Computed values

an interface-adjacent H interstitial in the SiO₂/GaN(11̄00) heterostructure (host a-SiO₂, depth from interface 2: 3.5 Å, bonded neighbors: 1 O at q = +1, 1 Si at q = -1) was studied in HISS (remark: one site in one model; a metastable level in HSE06; the same calculation in HSE06 missed its lab check), where its transition level above valence band of GaN (0/-1) equals 1.85 eV.

a •N=Si2 center near the Si₃N₄ interface with polar GaN surfaces (depth 5.4 Å in a-Si₃N₄ from interface 1 with the Ga face (0001) of GaN) was studied in TASK (remark: one site in one model; the same calculation in HSE06 missed its lab check), where its transition level above valence band of GaN (+1/0) equals 0.82 eV and its transition level above valence band of GaN (0/-1) equals 1.33 eV.

Within r2SCAN, an interface-adjacent O interstitial in the Al₂SiO₅/GaN(0001) heterostructure (1.3 Å into a-Al₂SiO₅ from interface 2, N-face GaN(0001̄)/a-Al₂SiO₅, bonded to 2 Al + 1 Si for q = +2, to 3 Al for q = -2) (remark: one site in one model; includes a wider rearrangement of the stack; the defect moves or rebonds away from this site; its depth differs with its charge; the same calculation in HSE06 missed its lab check) is found to have a transition level above valence band of GaN (0/-2) of 1.11 eV.

an interface-adjacent O interstitial in the Al₂O₃/GaN(0001) heterostructure (0.0 Å into the GaN from interface 2, the N face, (000-1), of GaN against Al2O3, bonded to 3 Ga at charge +2, bonded to 3 Al at charge -2) was studied in HSE06 (remark: one site in one model; a metastable level; not converged with the cell's size; its depth differs with its charge; this method missed its lab check), where its transition level above valence band of GaN (-1/-2) equals 0.91 eV, its transition level below conduction band of GaN (-1/-2) equals 2.30 eV, its transition level above valence band of amorphous Al2O3 (-1/-2) equals 2.35 eV and its transition level below conduction band of amorphous Al2O3 (-1/-2) equals 3.09 eV.